Computed values

SrLa2TeO7 (P21/c) / DFT (r2SCAN) / electron DOS effective mass 0.68 m_e / effective conduction band density of states (300 K) 1.4e+19 cm⁻³ / energy separation between the two lowest conduction bands 0.31 eV / valence-band hole effective mass 5.6 m_e / hole DOS mass mdh 6.9 m_e / valence-band effective DOS at 300 K 4.6e+20 cm⁻³
potassium zirconium oxide K4Zr5O12 (P-3m1, trigonal) / r²SCAN+SOC / spin splitting of the valence band 0.00 meV / spin-splitting parameter α of the valence band 0.00 eV Å / magnitude of the conduction-band spin splitting 0.00 meV / conduction-band spin-splitting constant α 0.00 eV Å